DFT results

Na2 Se4 Si1 [C2/m]; r2SCAN+rVV10 shifted to the HSE06 gap; theoretical offset of the absorption onset above the band gap 0.45 eV; E$_{onset}$ (direct absorption, α = 10/μm) 2.64 eV; absorption coefficient at 589 nm from direct transitions 0.41 per μm; photovoltaic efficiency limit of a 0.5 μm film from direct optical transitions 14.9 %